First-principles data

With r2SCAN+rVV10, we obtain for one Br atom on free-standing monolayer 1H-MoS2 with two S vacancies, one in each face and as close as they can be (at the transition state for passing through) (remark: bonds of the sheet break open; new bonds form within the sheet) a net spin moment of 1 μB, a size of the largest atomic moment that opposes the main one (in its PAW sphere) of 0.12 μB and a size of the largest atomic moment (in its PAW sphere) of 0.55 μB.

With HSE06, we obtain for C_Si near the 4H-SiC(1-100)/SiO2 interface (0.3 Å into the amorphous SiO2 from interface 1, at a site bonded to 1 C + 3 O) (remark: one site in one model; involves a charge that breaks a bond of the interface's own) a net spin moment (charge state -2) of 0.00 μB, a length of the C atom's shortest bond, to O (charge state -2) of 1.357 Å and an intrinsic atomic orbital (IAO) charge of the C atom (charge state -2) of 0.62 e.

Calculations on N on O's site near the interface of SiO2 on Si3N4 (5.2 Å into the amorphous SiO2 from interface 2, at a site bonded to 2 Si) with HSE06 (remark: one site in one model) yield a net spin moment (charge state +1) of 0.00 μB, a length of the N atom's shortest bond, to O (charge state +1) of 1.583 Å and an intrinsic atomic orbital (IAO) charge of the N atom (charge state +1) of -0.66 e.

With HSE06, we obtain for interstitial Si near the interface of SiO2 on Si(001) (model 3) (4.2 Å into the amorphous SiO2 from interface 1, bonded to 4 O at charge +2, bonded to 3 O + 1 Si at charge 0) (remark: one site in one model; the defect moves or rebonds away from this site) a net spin moment (charge state +2) of 0.00 μB, a length of the Si atom's shortest bond, to O (charge state +2) of 1.577 Å and an intrinsic atomic orbital (IAO) charge of the Si atom (charge state +2) of 1.83 e.